[r²SCAN+rVV10] CsLi2BiBr6(11-20) slab (#148), film 6.9 angstroms in thickness: surface energy = 0.19 J/m²
[DFT-HSE06] Ti6VRh5 (Cmmm), (010) surface, 6.4 Å film (remark: doubtful): density of states within about 0.2 eV of the Fermi level = 0.627 states/eV per atom